Within PBEsol on r2SCAN geometries, an Ir_i center in molybdenum monocarbide (#187) (remark: not checked against measurements; it pushes an atom of C off its site) is found to have a solution energy (against bulk Ir) of 9.57 eV.
Within DD-PBE0 on r2SCAN geometries, Ti interstitial in carbon-doped oxide (SiCOH) with CH3:Si = 2:3 (in the 0 charge state, mean over the most stable site of each cell) (remark: not checked against measurements; the glass is a bond-switching model; this method may prefer other sites) is found to have a solution energy (against a free Ti atom) of -1.65 eV.
interstitial Pd in amorphous W50Si20N30 (largest-void insertion with ionic relaxation, mean of the per-site values) was studied in RPBE on r2SCAN geometries (remark: not checked against measurements; a learned potential made the glass), where its solution energy (against bulk Pd) equals 0.12 eV.
Within DD-PBE0 on r2SCAN geometries, an extra manganese atom in CH2-bridged organosilicate glass (SiCOH) with a CH2 bridge fraction of 0.25 (q = +1, EF = Eg/2 above the VBM, average of the lowest-energy sites of all cells) (remark: not checked against measurements; the glass is a bond-switching model) is found to have a solution energy (against a free Mn atom) of -0.74 eV.
Ti_i in a-SiCN:H ([H] = 21 at.%) (in the 0 charge state, mean over the most stable site of each cell) was studied in HSE06 on r2SCAN geometries (remark: not checked against measurements; the glass is a bond-switching model; the guest binds to a flaw of the glass in some cells), where its solution energy (against a free Ti atom) equals -6.49 eV.
Within PBEsol on r2SCAN geometries, Ti on Ni's site in Ni2Si (Pnma) (the lowest of the inequivalent sites, rich limits set by the pure elements or spontaneous vacancies, ignoring other compounds) (remark: not checked against measurements) is found to have a solution energy (Ni-rich, Ti from bulk Ti) of 0.35 eV and a solution energy (Si-rich, Ti from bulk Ti) of -0.58 eV.
A Ni_Hf center in hafnium carbide (#225) was studied in PBEsol on r2SCAN geometries (remark: not checked against measurements), where its solution energy (against bulk Ni and bulk Hf) equals 6.00 eV.
Within PBEsol on rescaled r2SCAN geometries, one B atom captured by the N monovacancy in Nb4N3 (#139) (lowest-energy N site, B with 6 Nb neighbours, incl. vacancy formation energy, B from B2H6 with H2 as by-product, μ(N) from elemental N) (remark: not checked against measurements; a site further from the vacancy may bind it more) is found to have a solution energy (without zero-point energy) of 1.84 eV and a solution energy (with zero-point energy from r2SCAN) of 1.53 eV.
Within r2SCAN on r2SCAN+rVV10 geometries, one Kr atom in amorphous-phase Al2SiO5 (lowest-energy site in one cell, centered 2.47 Å from the nearest atom of the pristine glass, shortest contact Kr–O 2.85 Å) (remark: not checked against measurements; a learned potential made the glass; bonds of the glass change; counted from a lower form of the glass) is found to have a solution energy (from the free gas, negative if bound) of 1.38 eV.
A Cd_Si center in tungsten disilicide (#139) (chemical-potential range limited by precipitation of the pure elements or by vacancies forming spontaneously, without other compounds as competing phases) was studied in r2SCAN (remark: not checked against measurements; may not be converged with the cell's size), where its solution energy (W-rich, Cd from bulk Cd) equals 2.24 eV and its solution energy (Si-rich, Cd from bulk Cd) equals 2.71 eV.
an extra Ge atom in amorphous Zr2Al2O7 (charge +2, Fermi level at mid-gap, mean over cells' lowest sites) was studied in DD-PBE0 on r2SCAN geometries (remark: not checked against measurements; a learned potential made the glass), where its solution energy (against a free Ge atom) equals -3.00 eV.
Within RPBE on r2SCAN geometries, interstitial Ge in amorphous Ni50Zr50 (largest-void insertion with ionic relaxation, mean of the per-site values) (remark: not checked against measurements; a learned potential made the glass) is found to have a solution energy (against bulk Ge) of -0.76 eV.